First-principles data

Rh2VIn (No. 225)
functional: r²SCAN
volume: 15.3 Å³ per atom